Computed values

* GaAlSb2 in No. 115, substitutional silver impurity at the aluminum site, chemically ordered alloy: r²SCAN+rVV10 r_min(Ag–Sb), charge state q = -1 2.66 Å, Ag off-site displacement, q = -1 0.02 Å, r_min(Ag–Sb), charge state q = -2 2.66 Å, Ag off-site displacement, q = -2 0.02 Å